First-principles data

Formula & Case & Theory & Calculated gap between the filled and empty levels at Γ [eV] \\
\hline
free-standing monolayer h-BN with a Stone-Wales defect & 72-atom sheet supercell & HSE06-D3(BJ) on r2SCAN+rVV10 geometries & 4.72 \\